Compound; System; Theory; Remark; ¹⁷O quadrupole coupling C_Q (eQV_zz/h) [MHz]; Quadrupolar asymmetry
amorphous InGaZnO4 of low density (5.24 g/cm³); "O atom (bonded to 1 Ga and 1 Zn; to 1 In, 1 Ga and 1 Zn without the defect; 2.34 Å from the defect) at interstitial H (charge -1; as a hydroxyl; nearest metals Ga at 2.5 Å, In at 2.8 Å, Zn at 3.1 Å, Ga at 3.2 Å and Zn at 5.4 Å)"; r²SCAN; "such values missed their lab check; a learned potential made the glass; it may ionize in a larger cell; metals trap two of the electrons, and in HSE06 such forms are almost never as stable as charge +1; includes a lasting rearrangement of the glass"; 4.93; 0.67